{"compound": "SrHfO3 perovskite with combined La_Sr and K_Sr substitution (1 and 1 per 8 f.u.)", "system": "configuration: lowest-energy found, stress: none, space group: Pm", "method": "r2SCAN+rVV10", "remark": "not checked against measurements", "mean bond length of Sr [Å]": 2.693, "shortest bond of Sr [Å]": 2.509, "effective coordination number of Sr": 8.3, "largest displacement of Sr from its ideal site [Å]": 0.19, "mean bond length of La [Å]": 2.589, "shortest bond of La [Å]": 2.443}